Simulation summary

- AlTaO4 [P-4m2]: r²SCAN (remark: doubtful) mean electron effective mass 0.85 electron masses
- TaYBr₇Cl [P1], under biaxial strain of +2.4% in the (100) plane, other dimensions fixed: optB88-vdW (remark: doubtful) mean electron effective mass 1.98 electron masses
- InCdYO₄ [R3m]: PBEsol mean electron effective mass 0.20 electron masses
- La2ScLuO6 [P3m1]: PBE mean electron effective mass 1.34 electron masses
- HfZrTi2O8 [C222]: PBE mean electron effective mass 0.73 electron masses
- β-trisilicon tetranitride [P6₃/m], pressure: 9 GPa: GFN1-xTB (tight binding) mean electron effective mass 1.23 electron masses [observed: Si3N4 (amorphous): electron mass 0.5 m_e (film, approximate value)]
- SnPbBr₆ [R3]: r²SCAN+D3(BJ) mean electron effective mass 1.23 electron masses
- TiZrPtS₆, nanosheet: LDA mean electron effective mass 1.75 electron masses
- yttrium orthotantalate [I-4m2]: PBE (remark: doubtful) mean electron effective mass 0.50 electron masses
- 3R-molybdenum(IV) selenide, -0.75% equibiaxial strain in (0001): LDA mean electron effective mass 0.50 electron masses [observed: MoSe2 (P63/mmc): electron mass 0.8 m_e (monolayer)]
- ZnHg₂Te₃ [C2], +2% equibiaxial strain in (001): PBE mean electron effective mass 0.35 electron masses
- ZnSn₇O₈ [Pmm2], -0.5% equibiaxial strain in (001): LDA mean electron effective mass 0.39 electron masses
- AlGa₂P₃ [I-4m2]: r²SCAN+D3(BJ) (remark: doubtful) mean electron effective mass 0.37 electron masses
- PbSe, sheet: LDA mean electron effective mass 0.10 electron masses
- Pb2SnTiO6 [R3m]: PBEsol mean electron effective mass 0.84 electron masses
- Bi2OSeCl2 [P-4m2]: PW91 mean electron effective mass 0.29 electron masses